Relaxed structures from a DFT study of In on Hf's site near the interface of amorphous HfO2 on amorphous InGa3Zn2O8

They can include metastable forms and reference structures, such as a clean host or a free molecule. Learned potentials proposed many of the starting structures, and made any amorphous part.

A periodic cell (Ga30Hf39In11O160Zn20, charge +1), relaxed in r2SCAN:
260
Lattice="11 0 0 0 11 0 0 0 25.96" pbc="T T T"
O 6.256 8.36 0.012
Ga 0.833 4.811 0.219
O 0.591 1.321 0.377
Ga 1.801 9.336 0.553
O 4.29 10.978 0.687
O 4.495 5.725 0.751
O 0.47 8.082 0.854
O 3.439 8.443 0.921
Zn 4.757 1.883 0.973
O 10.263 5.817 0.971
In 9.685 2.428 1.073
O 7.663 9.938 1.329
Zn 7.254 0.827 1.733
O 1.825 5.512 1.685
O 7.165 5.843 1.715
Zn 7.058 7.952 1.777
In 9.776 9.789 1.787
O 1.07 10.376 1.93
Ga 1.412 1.306 2.093
Zn 5.674 4.577 2.051
Ga 4.506 9.776 2.116
O 3.164 2.038 2.185
O 6.187 2.629 2.156
Ga 0.512 6.78 2.273
O 8.998 7.757 2.325
O 9.31 0.843 2.444
O 0.601 3.059 2.35
Ga 8.888 5.617 2.527
In 3.474 6.772 2.457
O 8.903 3.723 2.568
Zn 2.637 3.853 2.698
O 5.243 8.085 2.871
O 5.789 0.071 3.051
O 1.726 7.846 3.17
O 4.236 4.911 3.395
O 3.356 10.179 3.503
Zn 7.499 2.946 3.603
O 10.592 5.82 3.574
Zn 4.072 1.039 3.7
Ga 1.508 9.659 3.703
Ga 0.182 4.091 3.85
O 10.337 9.624 3.922
O 1.178 0.792 4.022
O 8.179 6.048 4.308
In 10.091 0.805 4.422
In 9.069 7.958 4.464
Ga 6.781 10.682 4.534
O 1.903 4.262 4.601
Ga 5.491 7.876 4.716
O 7.122 8.905 4.734
O 3.518 6.935 4.895
O 8.085 0.96 5.012
O 10.292 2.987 5.019
O 6.65 3.551 5.17
Ga 3.466 5.082 5.165
O 3.714 1.954 5.316
Ga 7.26 5.197 5.609
O 1.66 9.374 5.583
O 5.925 6.438 5.754
In 1.908 1.19 5.957
O 5.971 0.293 6.077
Ga 2.814 8.094 6.113
Zn 5.079 2.931 6.219
O 10.798 0.247 6.412
O 9.733 7.954 6.438
O 4.628 8.747 6.352
Ga 10.423 3.535 6.745
Zn 0.063 9.296 6.692
Ga 7.552 1.236 6.827
O 4.053 4.56 6.854
Ga 4.767 10.438 7.114
O 10.69 5.246 7.216
O 8.055 5.203 7.312
O 3.063 0.063 7.389
O 0.807 2.381 7.448
Zn 5.66 7.269 7.417
O 9.09 2.423 7.505
Ga 9.209 6.642 7.593
O 6.363 2.412 7.651
O 2.141 7.521 7.728
Ga 10.32 0.998 8.014
O 8.339 0.009 8.125
O 7.415 7.702 8.228
Zn 1.039 5.974 8.263
O 0.529 9.819 8.611
O 5.731 10.498 8.689
In 7.731 3.643 8.838
Ga 4.242 4.718 8.781
Ga 7.397 9.453 8.801
O 4.621 6.748 8.94
Ga 2.282 10.362 8.905
Zn 1.888 2.652 8.959
Zn 5.444 1.6 9.146
O 3.822 2.894 9.104
O 10.301 7.006 9.16
O 6.025 4.67 9.543
Ga 2.935 7.478 9.477
O 2.466 5.536 9.575
O 3.55 9.261 9.652
O 10.296 1.148 9.856
O 2.074 0.801 9.975
Ga 10.84 8.766 9.987
O 9.025 9.464 10.067
Ga 8.621 0.51 10.173
O 7.42 1.908 10.151
O 9.213 4.183 10.215
In 6.399 6.658 10.186
O 6.53 8.959 10.518
Ga 9.699 5.91 10.599
O 1.42 7.888 10.63
O 1.323 3.221 10.707
Ga 4.949 10.026 10.731
O 4.96 0.935 10.919
O 8.279 6.907 11.086
Zn 0.699 0.425 11.262
In 3.247 2.097 11.274
Ga 1.985 4.912 11.403
O 3.672 4.107 11.623
O 0.1 5.377 11.631
Ga 8.09 8.749 11.621
Zn 6.466 2.161 11.824
In 10.404 3.221 11.771
O 0.061 9.623 11.854
O 5.366 6.612 11.976
O 8.299 10.866 11.973
O 4.58 9.433 12.407
Ga 4.983 4.952 12.524
Ga 1.112 8.043 12.526
O 7.125 0.463 12.598
O 10.755 1.373 12.706
O 2.553 0.825 12.796
O 2.156 6.315 12.82
O 6.197 3.635 12.947
Zn 5.757 8.117 13.245
O 1.304 3.648 13.283
O 7.676 8.422 13.333
O 10.57 7.35 13.361
Zn 10.101 10.539 13.373
O 9.693 4.118 13.648
Zn 3.382 10.176 13.612
Hf 0.25 5.44 13.825
Hf 1.402 1.855 14.117
O 2.084 8.564 14.066
O 4.375 5.156 14.326
Zn 8.977 7.553 14.545
In 7.148 0.562 14.699
Hf 3.181 6.841 14.707
O 5.449 1.876 14.871
O 8.924 10.507 14.894
O 4.927 7.816 14.959
O 0.501 10.882 14.979
Hf 5.71 3.867 15.084
O 1.658 5.576 15.349
O 8.404 2.114 15.391
O 2.817 2.309 15.529
O 7.306 4.938 15.498
O 10.085 5.862 15.529
O 5.729 10.377 15.524
O 3.115 10.517 15.475
O 0.169 2.312 15.672
Hf 9.126 4.01 15.722
Hf 9.898 0.813 16.129
O 7.911 7.784 16.144
Hf 1.447 9.452 16.145
Hf 4.346 0.877 16.247
Hf 6.103 8.678 16.54
O 2.621 7.647 16.585
O 10.905 8.036 16.645
O 5.374 3.89 17.052
O 10.904 4.106 17.099
Hf 0.643 6.153 17.052
Hf 1.706 2.98 17.161
O 10.203 10.327 17.503
O 8.405 4.224 17.648
O 5.366 7.035 17.556
O 5.827 1.117 17.653
Hf 9.105 8.453 17.73
Hf 6.81 5.528 17.806
O 9.402 1.753 17.917
O 3.392 1.882 17.947
O 7.478 9.671 17.877
O 2.148 10.102 17.852
O 2.133 4.806 18.017
O 4.922 9.558 18.091
O 0.926 1.73 18.516
Hf 3.58 8.011 18.453
O 8.171 6.814 18.665
Hf 5.21 2.784 18.826
Hf 9.96 3.589 18.891
O 10.687 5.751 18.898
O 1.571 7.492 18.987
Hf 6.329 10.864 19.236
Hf 9.99 0.354 19.267
Hf 2.581 0.461 19.357
O 6.029 4.714 19.433
O 10.068 8.419 19.543
O 3.75 6.417 19.703
O 6.846 2.044 19.813
Hf 1.693 5.587 19.927
O 4.543 0.882 20.018
O 3.128 9.386 20.117
O 8.28 10.748 20.132
O 8.765 4.49 20.233
O 0.71 10.752 20.187
O 0.644 3.861 20.3
O 4.128 3.405 20.449
Hf 9.396 6.467 20.425
O 9.78 2.033 20.475
Hf 0.905 8.735 20.542
O 6.069 9.713 20.983
O 2.276 1.6 21.14
Hf 4.671 5.285 21.194
Hf 7.546 3.219 21.287
O 0.34 6.76 21.277
O 7.989 7.654 21.31
Hf 0.469 2.276 21.544
O 2.576 5.533 21.756
Hf 8.036 9.591 21.826
Hf 4.29 9.009 21.876
O 10.211 9.439 21.94
Hf 4.143 1.973 22.005
O 6.574 4.866 21.989
O 5.228 7.145 22.031
O 2.22 8.392 22.181
O 9.08 5.672 22.446
O 6.159 2.11 22.512
O 4.135 10.931 22.529
O 8.64 2.797 22.949
O 4.183 3.947 22.91
Hf 7.189 6.636 22.936
O 0.415 3.467 23.133
Hf 1.575 6.711 23.089
O 0.374 0.91 23.243
O 7.172 8.657 23.516
O 8.617 10.738 23.5
Hf 10.607 10.124 23.742
Hf 9.595 4.375 23.884
O 3.127 1.698 24.034
O 0.276 8.175 23.982
O 4.245 8.903 24.022
Hf 7.065 2.171 24.4
O 3.065 6.333 24.415
O 0.272 5.764 24.536
O 5.76 5.93 24.476
Hf 3.89 10.845 24.565
O 6.029 0.284 24.678
Hf 1.223 2.166 24.658
O 8.463 6.507 24.721
Hf 4.098 4.455 24.786
O 1.902 10.272 24.96
O 7.992 3.889 25.09
Hf 7.45 9.932 25.157
Hf 4.604 7.433 25.349
O 5.389 2.985 25.404
Hf 10.151 7.327 25.41
O 10.631 3.48 25.527
O 2.292 3.797 25.493
O 9.553 9.389 25.513
Zn 7.167 5.457 25.815
O 8.155 1.254 25.899

A periodic cell (Ga30Hf39In11O160Zn20, net moment 1 μB), relaxed in r2SCAN:
260
Lattice="11 0 0 0 11 0 0 0 25.96" pbc="T T T"
O 6.27 8.349 0.003
Ga 0.83 4.802 0.229
O 0.594 1.315 0.365
Ga 1.806 9.324 0.549
O 4.498 5.717 0.739
O 4.283 10.975 0.674
O 0.51 8.037 0.818
O 3.448 8.439 0.913
Zn 4.758 1.88 0.981
O 10.258 5.801 0.969
In 9.675 2.433 1.071
O 7.655 9.941 1.325
Zn 7.251 0.831 1.731
O 1.828 5.503 1.687
O 7.165 5.847 1.713
Zn 7.063 7.953 1.782
In 9.77 9.799 1.789
O 1.051 10.361 1.911
Ga 1.403 1.302 2.088
Zn 5.694 4.568 2.083
Ga 4.505 9.775 2.111
O 3.157 2.035 2.174
O 6.197 2.618 2.151
O 0.591 3.061 2.333
Ga 0.51 6.773 2.27
O 9.017 7.764 2.303
O 9.307 0.847 2.434
Ga 8.883 5.604 2.531
In 3.473 6.771 2.463
O 8.885 3.714 2.566
Zn 2.646 3.848 2.699
O 5.244 8.084 2.863
O 5.774 0.066 3.039
O 1.717 7.849 3.158
O 4.239 4.914 3.39
O 3.34 10.177 3.483
Zn 7.519 2.886 3.634
O 10.588 5.813 3.568
Zn 4.059 1.031 3.7
Ga 1.494 9.66 3.7
Ga 0.188 4.086 3.847
O 10.336 9.632 3.915
O 1.173 0.792 4.004
O 8.169 6.062 4.291
In 10.086 0.81 4.423
In 9.075 7.962 4.458
Ga 6.777 10.691 4.523
O 1.909 4.257 4.586
Ga 5.496 7.89 4.713
O 7.13 8.915 4.708
O 3.506 6.936 4.886
O 8.06 1.013 4.97
O 10.288 2.989 5.013
O 6.621 3.573 5.145
Ga 3.466 5.085 5.167
O 3.713 1.957 5.306
Ga 7.253 5.204 5.596
O 1.654 9.374 5.577
O 5.921 6.449 5.748
In 1.903 1.199 5.957
O 5.982 0.286 6.077
Ga 2.812 8.098 6.112
Zn 5.072 2.94 6.215
O 4.627 8.754 6.339
O 10.787 0.253 6.404
O 9.73 7.963 6.432
Ga 10.413 3.546 6.742
Zn 0.062 9.305 6.698
Ga 7.55 1.248 6.82
O 4.043 4.564 6.857
Ga 4.768 10.443 7.116
O 10.689 5.263 7.194
O 8.051 5.204 7.296
O 3.063 0.069 7.388
Zn 5.66 7.277 7.417
O 0.794 2.389 7.452
O 9.081 2.431 7.498
O 6.354 2.42 7.642
Ga 9.205 6.647 7.586
O 2.14 7.533 7.732
Ga 10.317 1.008 8.014
O 8.341 0.017 8.117
O 7.42 7.7 8.231
Zn 1.04 5.978 8.253
O 0.526 9.833 8.616
O 5.729 10.503 8.695
In 7.722 3.657 8.831
Ga 4.237 4.724 8.783
Ga 7.398 9.456 8.797
O 4.621 6.754 8.941
Ga 2.283 10.371 8.906
Zn 1.879 2.664 8.96
Zn 5.439 1.603 9.141
O 3.815 2.898 9.114
O 10.305 7.009 9.157
Ga 2.935 7.486 9.481
O 6.014 4.67 9.56
O 2.462 5.543 9.58
O 3.546 9.269 9.665
O 10.282 1.168 9.864
O 2.068 0.807 9.984
Ga 10.839 8.765 9.982
O 7.408 1.921 10.145
O 9.027 9.471 10.07
Ga 8.605 0.518 10.162
O 9.209 4.189 10.216
In 6.405 6.662 10.185
O 6.532 8.96 10.523
Ga 9.7 5.917 10.593
O 1.418 7.894 10.64
O 1.319 3.227 10.718
Ga 4.953 10.031 10.729
O 4.963 0.941 10.926
O 8.284 6.912 11.104
Zn 0.672 0.431 11.243
In 3.247 2.101 11.27
Ga 1.981 4.922 11.4
O 3.664 4.114 11.638
O 0.096 5.383 11.643
Ga 8.094 8.755 11.62
Zn 6.458 2.17 11.817
In 10.391 3.22 11.76
O 0.064 9.633 11.87
O 5.373 6.616 11.983
O 8.306 10.881 11.978
O 4.586 9.441 12.412
Ga 4.986 4.955 12.52
Ga 1.11 8.056 12.531
O 7.135 0.482 12.606
O 10.769 1.381 12.72
O 2.579 0.844 12.82
O 2.155 6.325 12.829
O 6.197 3.638 12.957
Zn 5.758 8.123 13.242
O 1.309 3.662 13.301
O 7.673 8.445 13.338
O 10.578 7.362 13.384
Zn 10.101 10.546 13.374
Zn 3.386 10.189 13.611
O 9.695 4.118 13.659
Hf 0.25 5.444 13.828
Hf 1.406 1.868 14.11
O 2.09 8.571 14.076
O 4.375 5.159 14.33
Zn 8.979 7.581 14.539
In 7.156 0.564 14.7
Hf 3.183 6.841 14.704
O 5.457 1.876 14.878
O 8.931 10.507 14.902
O 4.931 7.817 14.963
O 0.505 10.874 14.995
Hf 5.707 3.869 15.082
O 8.416 2.113 15.399
O 1.661 5.582 15.353
O 2.826 2.313 15.537
O 7.301 4.94 15.508
O 10.089 5.862 15.541
O 5.74 10.381 15.537
O 3.13 10.514 15.483
O 0.187 2.3 15.689
Hf 9.125 4.014 15.72
Hf 9.907 0.81 16.137
O 7.915 7.79 16.142
Hf 1.46 9.448 16.138
Hf 4.35 0.881 16.25
Hf 6.104 8.675 16.54
O 2.629 7.642 16.59
O 10.912 8.04 16.654
O 5.375 3.883 17.056
O 10.905 4.101 17.102
Hf 0.644 6.152 17.051
Hf 1.708 2.973 17.164
O 10.189 10.326 17.517
O 5.37 7.03 17.56
O 5.829 1.113 17.661
O 8.405 4.219 17.651
Hf 9.107 8.451 17.733
Hf 6.809 5.521 17.808
O 9.405 1.751 17.926
O 7.476 9.661 17.889
O 2.149 10.098 17.855
O 3.394 1.877 17.954
O 2.134 4.801 18.018
O 4.924 9.551 18.099
O 0.927 1.722 18.524
Hf 3.583 8.006 18.455
O 8.172 6.807 18.663
Hf 5.212 2.78 18.831
Hf 9.96 3.586 18.89
O 10.689 5.748 18.899
O 1.574 7.489 18.992
Hf 6.329 10.858 19.242
Hf 9.992 0.353 19.276
Hf 2.581 0.455 19.359
O 6.027 4.709 19.435
O 10.069 8.412 19.547
O 3.751 6.411 19.706
O 6.848 2.04 19.816
Hf 1.694 5.584 19.927
O 4.544 0.876 20.022
O 3.129 9.38 20.121
O 8.282 10.746 20.138
O 8.762 4.486 20.229
O 0.713 10.746 20.19
O 0.643 3.858 20.298
Hf 9.398 6.461 20.424
O 9.777 2.033 20.484
O 4.129 3.4 20.452
Hf 0.907 8.729 20.546
O 6.072 9.709 20.991
O 2.276 1.6 21.141
Hf 4.67 5.279 21.2
Hf 7.551 3.213 21.29
O 0.342 6.754 21.277
O 7.99 7.649 21.306
Hf 0.469 2.278 21.547
O 2.575 5.525 21.757
Hf 8.045 9.584 21.829
Hf 4.291 9.003 21.879
O 10.217 9.438 21.939
Hf 4.141 1.969 22.01
O 6.576 4.858 21.989
O 5.232 7.14 22.029
O 2.22 8.384 22.186
O 9.083 5.664 22.435
O 6.16 2.103 22.508
O 4.129 10.925 22.525
O 4.185 3.945 22.914
Hf 7.195 6.628 22.935
O 8.634 2.799 22.957
O 0.41 3.47 23.13
Hf 1.573 6.701 23.094
O 0.375 0.907 23.239
O 7.194 8.645 23.52
O 8.626 10.73 23.5
Hf 10.616 10.117 23.747
Hf 9.585 4.382 23.897
O 3.123 1.691 24.03
O 0.26 8.16 23.969
O 4.253 8.897 24.02
Hf 7.061 2.163 24.401
O 3.071 6.332 24.408
O 0.273 5.756 24.539
O 5.767 5.924 24.469
Hf 3.884 10.836 24.564
O 6.026 0.273 24.664
Hf 1.22 2.168 24.655
O 8.475 6.463 24.712
Hf 4.099 4.454 24.796
O 1.895 10.251 24.945
O 7.993 3.87 25.111
Hf 7.454 9.935 25.161
O 5.386 2.974 25.396
Hf 10.149 7.321 25.415
Hf 4.613 7.427 25.353
O 10.63 3.472 25.522
O 2.29 3.796 25.487
O 9.561 9.38 25.516
Zn 7.159 5.444 25.819
O 8.155 1.23 25.881

A periodic cell (Ga30Hf39In11O160Zn20, charge +1), relaxed in r2SCAN:
260
Lattice="11 0 0 0 11 0 0 0 25.96" pbc="T T T"
O 6.303 8.327 0.003
Ga 0.865 4.784 0.226
O 0.621 1.3 0.354
Ga 1.822 9.315 0.547
O 4.302 10.969 0.683
O 4.519 5.709 0.757
O 0.52 8.036 0.832
O 3.466 8.433 0.913
Zn 4.773 1.873 0.978
O 10.283 5.79 0.969
In 9.693 2.429 1.057
O 7.674 9.927 1.331
Zn 7.266 0.818 1.728
O 1.846 5.494 1.692
O 7.185 5.834 1.715
Zn 7.078 7.94 1.782
In 9.785 9.789 1.784
O 1.07 10.357 1.917
Ga 1.417 1.295 2.079
Zn 5.692 4.57 2.065
Ga 4.516 9.77 2.114
O 3.172 2.028 2.18
O 6.207 2.622 2.156
O 0.605 3.051 2.325
Ga 0.523 6.763 2.272
O 9.028 7.75 2.317
O 9.319 0.846 2.433
In 3.483 6.772 2.449
Ga 8.902 5.605 2.532
O 8.917 3.71 2.573
Zn 2.657 3.842 2.698
O 5.252 8.083 2.868
O 5.785 0.069 3.042
O 1.727 7.843 3.164
O 4.242 4.919 3.399
O 3.355 10.167 3.497
Zn 7.518 2.916 3.617
O 10.601 5.805 3.572
Zn 4.06 1.024 3.704
Ga 1.505 9.657 3.699
Ga 0.184 4.074 3.831
O 10.329 9.633 3.917
O 1.174 0.793 4.009
O 8.183 6.056 4.303
In 10.079 0.806 4.415
In 9.067 7.967 4.458
Ga 6.771 10.69 4.53
O 1.903 4.245 4.589
Ga 5.479 7.901 4.718
O 7.118 8.917 4.727
O 3.503 6.954 4.894
O 8.057 0.996 4.988
O 10.3 2.981 5.015
O 6.636 3.57 5.153
Ga 3.445 5.104 5.152
O 3.703 1.955 5.309
Ga 7.239 5.216 5.592
O 1.641 9.384 5.575
O 5.911 6.46 5.745
In 1.878 1.243 5.951
O 5.952 0.291 6.072
Ga 2.796 8.111 6.112
Zn 5.052 2.968 6.192
O 10.776 0.264 6.401
O 9.715 7.976 6.432
O 4.605 8.77 6.355
Ga 10.387 3.563 6.736
Zn 0.051 9.312 6.695
Ga 7.504 1.268 6.814
O 4.032 4.593 6.836
Ga 4.725 10.469 7.114
O 10.636 5.274 7.205
O 8.008 5.235 7.304
O 3.021 0.102 7.392
Zn 5.63 7.269 7.418
O 0.768 2.407 7.454
O 9.042 2.448 7.477
O 6.304 2.436 7.634
Ga 9.137 6.694 7.597
O 2.093 7.557 7.722
Ga 10.283 1.027 7.991
O 8.28 0.033 8.105
Zn 0.975 6.022 8.245
O 7.382 7.737 8.2
O 0.485 9.846 8.613
O 5.676 10.548 8.7
In 7.677 3.678 8.811
Ga 4.185 4.752 8.758
Ga 7.328 9.478 8.785
O 4.564 6.777 8.933
Ga 2.231 10.409 8.911
Zn 1.822 2.673 8.994
Zn 5.324 1.672 9.129
O 3.742 2.952 9.097
O 10.246 7.045 9.158
O 5.965 4.691 9.523
Ga 2.876 7.524 9.475
O 2.405 5.584 9.559
O 3.499 9.299 9.645
O 10.235 1.163 9.824
O 2.014 0.831 10.002
Ga 10.778 8.802 9.989
O 8.951 9.49 10.046
Ga 8.548 0.553 10.117
O 7.347 1.948 10.109
O 9.164 4.215 10.183
In 6.299 6.657 10.226
O 6.438 8.958 10.498
Ga 9.64 5.937 10.589
O 1.366 7.948 10.647
O 1.253 3.262 10.736
Ga 4.887 10.082 10.725
O 4.833 1.001 10.906
O 8.202 6.918 11.067
Zn 0.626 0.441 11.27
In 3.12 2.13 11.38
Ga 1.928 4.984 11.358
O 0.06 5.438 11.608
Ga 8.011 8.756 11.573
Zn 6.373 2.226 11.745
O 3.58 4.138 11.665
In 10.319 3.279 11.78
O 10.941 9.642 11.87
O 8.16 10.9 11.915
O 5.271 6.628 12.012
O 4.5 9.519 12.414
O 6.942 0.457 12.489
Ga 1.037 8.078 12.549
O 10.594 1.379 12.633
Ga 4.883 4.967 12.609
O 2.108 6.338 12.812
O 2.322 0.878 12.866
O 6.113 3.635 12.927
Zn 5.678 8.183 13.229
Zn 9.828 10.641 13.247
O 1.131 3.637 13.347
O 7.614 8.477 13.296
O 10.497 7.37 13.383
O 9.523 4.303 13.536
Zn 3.231 10.229 13.586
Hf 0.21 5.468 13.82
O 2.016 8.578 14.078
Hf 1.116 1.863 14.219
O 4.397 5.155 14.409
Zn 8.888 7.525 14.47
In 6.871 0.71 14.583
Hf 3.187 6.848 14.704
O 8.687 10.721 14.808
O 5.018 1.872 14.873
O 4.927 7.855 14.969
Hf 5.842 3.786 15.105
O 0.407 10.929 15.115
O 10.371 2.316 15.247
O 7.61 2.545 15.21
O 1.663 5.613 15.31
O 3.045 10.48 15.47
Hf 9.05 3.972 15.612
O 7.249 5.136 15.593
O 10.112 5.762 15.579
O 5.689 10.4 15.56
O 2.373 2.216 15.753
O 7.969 7.859 16.099
Hf 9.771 0.663 16.15
Hf 1.415 9.448 16.224
Hf 4.255 0.785 16.337
Hf 6.137 8.689 16.521
O 2.637 7.654 16.597
O 10.927 7.965 16.666
Hf 0.671 6.087 17.023
O 0.058 3.9 17.067
O 5.408 3.859 17.071
Hf 1.849 3.012 17.493
O 10.335 10.247 17.515
O 8.468 4.184 17.595
O 5.417 7.048 17.556
O 5.856 1.088 17.657
Hf 6.828 5.505 17.739
Hf 9.144 8.388 17.746
O 9.348 1.656 17.887
O 7.554 9.671 17.869
O 2.246 10.088 17.883
O 2.246 4.929 18.026
O 3.465 1.838 18.069
O 4.97 9.559 18.092
Hf 3.625 8.006 18.45
O 0.91 1.611 18.582
O 8.211 6.77 18.631
Hf 5.311 2.76 18.841
Hf 9.969 3.525 18.819
O 10.72 5.689 18.852
O 1.617 7.513 19.037
Hf 6.404 10.85 19.243
Hf 10.079 0.317 19.272
O 6.085 4.685 19.426
Hf 2.665 0.369 19.451
O 10.1 8.369 19.566
O 3.808 6.431 19.728
O 6.937 2.008 19.818
Hf 1.741 5.611 19.941
O 4.633 0.844 20.076
O 3.207 9.373 20.148
O 8.361 10.717 20.143
O 0.774 3.796 20.169
O 8.826 4.442 20.201
O 0.769 10.694 20.24
O 4.185 3.372 20.446
Hf 9.428 6.415 20.404
O 9.834 2.014 20.455
Hf 0.925 8.694 20.591
O 6.134 9.675 20.985
O 2.335 1.57 21.162
Hf 4.731 5.252 21.175
Hf 7.619 3.192 21.295
O 0.367 6.698 21.282
O 8.036 7.611 21.303
Hf 0.529 2.285 21.512
O 2.623 5.497 21.758
Hf 8.096 9.552 21.826
Hf 4.359 8.971 21.89
Hf 4.21 1.945 22.012
O 6.625 4.829 21.985
O 5.286 7.106 22.047
O 10.258 9.395 21.962
O 2.272 8.338 22.187
O 9.115 5.618 22.417
O 6.22 2.079 22.51
O 4.181 10.897 22.538
O 4.237 3.919 22.907
Hf 7.232 6.601 22.929
O 8.686 2.772 22.967
O 0.455 3.47 23.096
Hf 1.619 6.666 23.101
O 0.408 0.9 23.219
O 7.23 8.62 23.519
O 8.663 10.709 23.503
Hf 10.657 10.11 23.755
Hf 9.624 4.365 23.894
O 3.165 1.673 24.038
O 0.314 8.146 23.982
O 4.286 8.874 24.03
Hf 7.101 2.144 24.405
O 3.109 6.304 24.416
O 0.31 5.738 24.542
O 5.802 5.895 24.483
Hf 1.256 2.149 24.64
Hf 3.916 10.816 24.567
O 6.059 0.256 24.678
O 8.518 6.435 24.7
Hf 4.137 4.426 24.781
O 1.917 10.243 24.945
O 8.038 3.846 25.122
Hf 7.485 9.912 25.154
O 5.425 2.958 25.404
Hf 10.186 7.305 25.407
Hf 4.648 7.402 25.355
O 10.671 3.454 25.511
O 2.325 3.778 25.486
O 9.591 9.366 25.522
Zn 7.205 5.424 25.82
O 8.187 1.215 25.894
